Calculated properties

[rev-vdW-DF2 on r²SCAN+rVV10 geometries] Cu adatom on free-standing 1H-WSe₂ monolayer with a W monovacancy (remark: the same calculation in r2SCAN+rVV10 missed its lab check): E_sheet + E_free atom − E_sheet+atom at the most stable site = 4.28 eV, transition-state energy for penetration relative to the free atom = -4.10 eV, ΔE at the most stable site, relative to an adatom on the defect-free sheet = -3.29 eV, ETS for penetration vs. adatom on the pristine sheet = -3.11 eV
[ωB97M-V//ωB97X-D3(BJ)] gas-phase dissociation B(vinyl)3⁻ → B(vinyl)2⁻ + C2H3 (remark: not checked against measurements): energy change on dissociation at 0 K = 4.69 eV
[r²SCAN] Si at the coincidence interface of Mo(110) with Si-terminated 3C-SiC(111), substituting on the most open Mo site, one solute atom per 0.84 nm², matched at 6:5 surface cells, rotated by 19.5°, SiC strained by 2.3% and 0.2% (remark: not checked against measurements; an idealized interface, with no sites tried inside the SiC): segregation energy relative to a substitutional site in bulk Mo (negative = favorable segregation) = 0.40 eV
[RPBE//rev-vdW-DF2] the reaction CH2C(CH2)N* → CH2CN* + CH2* on Cu(111) (remark: not checked against measurements): energy change of the surface reaction, each species adsorbed on its own = 0.62 eV
[scalar-relativistic r²SCAN] isolated neutral Al–Tc diatomic system, lowest electronic state found: E(HOMO) at a distance of 1.1 Å = -3.63 eV, E(HOMO) at a distance of 1.2 Å = -3.91 eV, E(HOMO) at a distance of 1.3 Å = -3.58 eV, E(HOMO) at a distance of 1.4 Å = -3.17 eV, E(HOMO) at a distance of 1.5 Å = -3.88 eV, E(HOMO) at a distance of 1.6 Å = -3.99 eV
[GGA-PBEsol] hydroxylated α-Al₂O₃(0001) with a bridging OH density of 15.3 nm⁻², band of the bend of OH bonded to two Al (the 2nd highest in wavenumber of 3 such; 2 modes per cell) at the reacting site before the step O-H* + SiCl4 → O-SiCl3* + HCl, 1.4 nm² cell (remark: such values missed their lab check in r2SCAN+rVV10; less sure, as it couples to atoms that were held): intensity-weighted mean harmonic frequency = 779 cm-1
[r²SCAN+rVV10] Si(nPr)Cl3 adsorbed on hydroxylated anatase TiO2(001), with 4.7 terminal OH per nm², coverage 0.78 per nm², intact (remark: the real surface's reconstruction is left out): net QTAIM charge of the adsorbate = 0.18 e, adsorption-induced vacuum level shift = -0.06 eV
[r²SCAN+rVV10] initially bare Si0.5Ge0.5(100), with buckled dimers (p(2×2)), after adsorbing 4.9 HF per nm², 1.23 nm² cell (remark: a rebuilt layer, which a real surface needn't reach; one random arrangement of the alloy): mean net atomic charge (Bader) before modification, surface Si that gains 1 added H neighbours = 0.06 e, mean Bader charge of surface Si bonded to 1 added H, after modification = 0.81 e, mean interatomic distance prior to modification along the retained back-bonds to Ge and Si neighbours, for surface Si later bound to 1 newly introduced H = 2.370 Å, post-modification mean length of intact back-bonds to Ge and Si at surface Si sites with 1 added H = 2.380 Å
[rev-vdW-DF2] BHBr₂ adsorbed on the W(110) surface (remark: this method missed its lab check on binding energies; some starts fell apart, so it may be short-lived): harmonic ΔG_ads at 200 °C, 10 Pa = -1.52 eV, harmonic ΔG_ads at 300 °C, 10 Pa = -1.25 eV, harmonic ΔG_ads at 400 °C, 10 Pa = -0.99 eV
[r²SCAN+rVV10] bare β-Si₃N₄ (0001) surface, surface Si atom (bonded to 3 N, and to Cl of the adsorbate; 0.2 Å below the adsorbate-free surface's top heavy atom) beside reacted HCl (split into Cl (on Si) and H (on N)), coverage 0.67 per nm² (remark: the surface is metastable, as it has a lower form; other products may be lower): Si-N bond length (min) = 1.71 Å, largest bonded Si–N distance = 1.79 Å, Si–Cl bond length to the adsorbate = 2.02 Å
[r²SCAN on HSE06 geometries] AlN, P atom occupying an Al lattice site, charge -1, spin 1/2, about Cs symmetry, nucleus: Al with 4 N at 1.82 to 1.91 Å, 3.5 Å from the atom with the most spin, mean of 2 alike (remark: this charge is never the stable one): ²⁷Al nuclear quadrupole coupling constant (NQCC) = -6.45 MHz, spin density integrated over the atom's Voronoi cell = 0.002 electrons
[LC-ωPBE-D3(BJ)/SMD//B3LYP-D4] aq. reaction forming W(O)₂F(OH) plus W(O)₂(OH)₂ from HF plus W(O)₂(OH)(OW(O)₂(OH)), undissociated molecules at 1 mol/L in pure water, no explicit solvent (remark: checked against only a few measurements; the continuum hydrates HF too weakly): free energy of reaction ΔGr (T = 25 °C) = -10.4 kJ/mol